Y2TiNbSi2 [P-4m2]; PET-OMat-S (machine-learned potential); C44 54.08 GPa; Poisson's ratio (Voigt–Reuss–Hill average) 0.301
MgYCu2 [P4/mmm]; PET-OMat-S (machine-learned potential); C44 32.95 GPa; Poisson's ratio (Voigt–Reuss–Hill average) 0.316; polycrystalline longitudinal elastic wave velocity v_l 4.190 km s⁻¹; transverse acoustic velocity v_T in polycrystalline form 2.174 km s⁻¹; Debye characteristic temperature from elastic data 274.1 K
GaAl2N2As [I-4m2]; PET-OMat-S (machine-learned potential); C44 80.98 GPa; Poisson's ratio (Voigt–Reuss–Hill average) 0.304; Vickers hardness predicted by an empirical model 8.118 GPa; polycrystalline longitudinal elastic wave velocity v_l 6.628 km s⁻¹; transverse acoustic velocity v_T in polycrystalline form 3.519 km s⁻¹; Debye characteristic temperature from elastic data 480.7 K
LaCu2Ga2 [I4/mmm]; PET-OMat-S (machine-learned potential); C44 2.46 GPa; Poisson's ratio (Voigt–Reuss–Hill average) 0.425
Y3TiRu4 [P4/mmm]; PET-OMat-S (machine-learned potential); C44 32.94 GPa; Poisson's ratio (Voigt–Reuss–Hill average) 0.339; polycrystalline longitudinal elastic wave velocity v_l 4.768 km s⁻¹; transverse acoustic velocity v_T in polycrystalline form 2.351 km s⁻¹; Debye characteristic temperature from elastic data 297.9 K
CrAu8 [I4/mmm]; MACE-MPA-0 (machine-learned potential); C44 33.71 GPa; Poisson's ratio (Voigt–Reuss–Hill average) 0.415; polycrystalline longitudinal elastic wave velocity v_l 3.158 km s⁻¹; transverse acoustic velocity v_T in polycrystalline form 1.202 km s⁻¹; Debye characteristic temperature from elastic data 155.2 K
CaMgGe [P4/nmm]; DFT-PBEsol; C44 35.27 GPa; Poisson's ratio (Voigt–Reuss–Hill average) 0.208; polycrystalline longitudinal elastic wave velocity v_l 5.389 km s⁻¹; transverse acoustic velocity v_T in polycrystalline form 3.271 km s⁻¹; Debye characteristic temperature from elastic data 377.4 K
In4AlP2Sb3 [R3m]; BEEF-vdW; C44 19.87 GPa; Poisson's ratio (Voigt–Reuss–Hill average) 0.281; Vickers hardness predicted by an empirical model 3.347 GPa; polycrystalline longitudinal elastic wave velocity v_l 3.890 km s⁻¹; transverse acoustic velocity v_T in polycrystalline form 2.147 km s⁻¹; Debye characteristic temperature from elastic data 225.4 K